gas-phase dissociative electron attachment e⁻ + Si(OMe)3(OPh) → Si(OMe)3⁻ + OPh; ωB97M-V//ωB97X-D3(BJ) (remark: not checked against measurements); thermochemical threshold energy at 0 K 3.11 eV
first transition state in the aqueous cleavage of the Ta-O bond of TaO(OH)2-OTaO(OH)2 (a cluster model of Ta2O5) by NH2OH (by its O), 3 further explicit waters, etchant at 1 mol/L, a path on which the metal first binds the new group; at this point: Ta-O forms and H transfer; ωB97M-V/SMD//B3LYP-D4; Ta-O Wiberg bond order (bond to the leaving group) 0.91; intrinsic atomic orbital charge on the central Ta 2.00 e; intrinsic atomic orbital charge on the leaving O -0.83 e; Ta-O Wiberg bond order (forming bond) 0.08